hydroxylated In2O3 (bixbyite) (111), 3.4 bridging OH/nm^2, reaction O-H* + GaMe3 → O-GaMe2* + CH4 (first ligand exchange), 1.78 nm² slab cell
functional: r²SCAN+rVV10
remark: not checked against measurements
adsorption energy before reaction (negative if bound): -1.54 eV
energy of reaction between isolated reactants and isolated products: -1.56 eV
E(separated products, best site found) − E(separated reactants): -2.15 eV
reaction energy ΔE, separated reactants → adsorbed products (before desorption): -1.78 eV
E_des (product): 0.22 eV

alpha-GaN, beryllium-vacancy pair (Be(Ga)–v(Ga)), charge -1, spin 3/2, about C1 symmetry, nucleus: Ga with 4 N at 1.93 to 1.96 Å, 4.75 Å from the atom with the most spin
functional: hybrid DFT (HSE06)
remark: the isotropic part lacks core polarization
isotropic hf interaction constant a of ⁶⁹Ga: -32.7 MHz
b(⁶⁹Ga) (axial hf term, A∥ = a + 2b): 0.38 MHz

diamond-cubic Ge [Fd-3m], Ga on Ge's site next to a vacancy of Ge, at the measured lattice, charge -2, spin 1/2, about Cs symmetry, nucleus: Ge with 3 Ge at 2.49 to 2.52 Å, with the most spin, mean of 2 alike
functional: PBEsol on HSE06 geometries
remark: probably depends on the cell's size; sensitive to the k-mesh
N↑ − N↓ in the atom's Voronoi cell: 0.114 electrons

clean AlN(10-10) surface, etch step CF3I(g) → CF2 (on 1 Al) + F (on 1 Al) + I (on 1 Al), where the CF2 is held only through its F, with no bond from its C to the surface (CF3I breaking its C-I bond), periodic slab with a lateral area of 0.93 nm²
functional: HSE06-D3(BJ)//r²SCAN+rVV10
remark: not checked against measurements; a far lower form of the product probably exists
energy of reaction (infinitely separated reactants to product): -0.87 eV

EtOH adsorbed on fluorinated α-Al2O3(1-102), with 8.2 terminal F and 8.2 bridging F per nm², associative (non-dissociative) adsorption at 0.82 nm⁻²
functional: r²SCAN+rVV10
remark: the surface is metastable, as it has a lower form; a bond of the surface opens
adsorbate net charge from Bader analysis: 0.04 e
E_vac(after adsorption) − E_vac(before adsorption): -2.19 eV

isolated Nb atom on free-standing monolayer 1H-MoS2 with one Re-for-Mo substitution
functional: rev-vdW-DF2 on r²SCAN+rVV10 geometries
remark: the same calculation in r2SCAN+rVV10 missed its lab check; a lower state that displaces an atom of the sheet isn't counted
binding energy at the most stable site, relative to the free atom (positive = bound): 5.18 eV
energy at the most stable site relative to an adatom on the pristine sheet: -2.21 eV

MoSi2 [I4/mmm], cleavage through a sheet of Se on Si sites in the (001) plane, C11b structure, 2.44 Se per nm² or 1 per 4 primitive cells of the plane, charge-neutral cell, cleaved between atomic planes 1.33 Å apart, Si-terminated on both sides
functional: DFT (r2SCAN)
tensile stress across the cleavage plane when rigidly opened by 2.2 Å: 3.92 GPa

amorphous In-Zn oxide (In:Zn = 1:3), O atom (bonded to 4 Zn; 2.82 Å from the defect) at an O vacancy holding one H (charge -1; as H on metal; the missing O was bonded to 1 In and 3 Zn; nearest metals Zn at 1.9 Å, Zn at 2.0 Å, Zn at 2.1 Å, In at 2.2 Å and Zn at 3.1 Å)
functional: HSE06 on r²SCAN geometries
remark: such values missed their lab check; a learned potential made the glass; it may ionize in a larger cell; metals trap two of the electrons, and in HSE06 such forms are almost never as stable as charge +1
¹⁷O quadrupolar coupling constant C_Q: 2.11 MHz